Calculated properties

polar orthorhombic (Pca21) HfO2 with Ce on 18.8% of the cation sites, stress-free, one quasi-random Hf26Ce6O64 cell by r2SCAN+rVV10 -> average dynamical charge of Ce, Born (transverse) 5.51 e, average dynamical charge of Hf, Born (transverse) 5.30 e, average dynamical charge of O, Born (transverse) -2.67 e
tetragonal (P42/nmc) Hf0.5Zr0.5O2 with Ce on 3.12% of the cation sites, stress-free, one quasi-random Zr16Hf15CeO64 cell by r2SCAN+rVV10 -> average dynamical charge of Ce, Born (transverse) 5.35 e, average dynamical charge of Hf, Born (transverse) 5.34 e, average dynamical charge of Zr, Born (transverse) 5.42 e, average dynamical charge of O, Born (transverse) -2.69 e
monoclinic (P21/c) Hf0.5Zr0.5O2 with Ce on 6.25% of the cation sites, clamped to the polar phase's (001) plane at +1% biaxial strain, in its own lowest orientation, one quasi-random Hf15Zr15Ce2O64 cell by r2SCAN+rVV10 -> average dynamical charge of Ce, Born (transverse) 5.49 e, average dynamical charge of Hf, Born (transverse) 5.21 e, average dynamical charge of Zr, Born (transverse) 5.27 e, average dynamical charge of O, Born (transverse) -2.63 e
polar orthorhombic (Pca21) HfO2 with Ce on 6.25% of the cation sites, (111) film at +2% biaxial strain, one quasi-random Hf30Ce2O64 cell by r2SCAN+rVV10 -> average dynamical charge of Ce, Born (transverse) 5.42 e, average dynamical charge of Hf, Born (transverse) 5.23 e, average dynamical charge of O, Born (transverse) -2.62 e
polar orthorhombic ZrO2 with Ce substituting for 6.25% of the cations, (111)-oriented film at +3% biaxial strain, single Zr30Ce2O64 special quasirandom structure by r2SCAN+rVV10 -> average dynamical charge of Ce, Born (transverse) 5.48 e, average dynamical charge of Zr, Born (transverse) 5.40 e, average dynamical charge of O, Born (transverse) -2.70 e
tetragonal (P42/nmc) ZrO2 with Ce on 37.5% of the cation sites, stress-free, one quasi-random Zr20Ce12O64 cell by r2SCAN+rVV10 -> average dynamical charge of Ce, Born (transverse) 5.52 e, average dynamical charge of Zr, Born (transverse) 5.64 e, average dynamical charge of O, Born (transverse) -2.80 e
polar orthorhombic HfO2 with Ce substituting for 12.5% of the cations, (111)-oriented film at -2% biaxial strain, single Hf28Ce4O64 special quasirandom structure by r2SCAN+rVV10 -> average dynamical charge of Ce, Born (transverse) 5.53 e, average dynamical charge of Hf, Born (transverse) 5.27 e, average dynamical charge of O, Born (transverse) -2.65 e
tetragonal (P42/nmc) Hf0.5Zr0.5O2 doped with 12.5 at.% Ce (cation basis), coherent with the (001) plane of the polar phase at -2% biaxial strain, in its own most stable orientation, one SQS supercell (Hf14Zr14Ce4O64) by r2SCAN+rVV10 -> average dynamical charge of Ce, Born (transverse) 5.43 e, average dynamical charge of Hf, Born (transverse) 5.38 e, average dynamical charge of Zr, Born (transverse) 5.46 e, average dynamical charge of O, Born (transverse) -2.71 e
tetragonal (P42/nmc) HfO2 with Ce on 3.12% of the cation sites, stress-free, one quasi-random Hf31CeO64 cell by r2SCAN+rVV10 -> average dynamical charge of Ce, Born (transverse) 5.31 e, average dynamical charge of Hf, Born (transverse) 5.29 e, average dynamical charge of O, Born (transverse) -2.65 e
tetragonal (P42/nmc) ZrO2 doped with 6.25 at.% Ce (cation basis), zero external stress, random alloy modelled by one Zr30Ce2O64 SQS by r2SCAN+rVV10 -> average dynamical charge of Ce, Born (transverse) 5.41 e, average dynamical charge of Zr, Born (transverse) 5.48 e, average dynamical charge of O, Born (transverse) -2.74 e
polar orthorhombic (Pca21) ZrO2 with Ce on 12.5% of the cation sites, stress-free, one quasi-random Zr28Ce4O64 cell by r2SCAN+rVV10 -> average dynamical charge of Ce, Born (transverse) 5.57 e, average dynamical charge of Zr, Born (transverse) 5.43 e, average dynamical charge of O, Born (transverse) -2.73 e
polar orthorhombic Hf0.25Zr0.75O2 with Ce substituting for 6.25% of the cations, zero external stress, random alloy modelled by one Zr23Hf7Ce2O64 SQS by r2SCAN+rVV10 -> average dynamical charge of Ce, Born (transverse) 5.53 e, average dynamical charge of Zr, Born (transverse) 5.38 e, average dynamical charge of Hf, Born (transverse) 5.31 e, average dynamical charge of O, Born (transverse) -2.69 e
monoclinic (P21/c) Hf0.5Zr0.5O2 with Ce on 9.38% of the cation sites, stress-free, one quasi-random Zr15Hf14Ce3O64 cell by r2SCAN+rVV10 -> average dynamical charge of Ce, Born (transverse) 5.50 e, average dynamical charge of Hf, Born (transverse) 5.24 e, average dynamical charge of Zr, Born (transverse) 5.30 e, average dynamical charge of O, Born (transverse) -2.65 e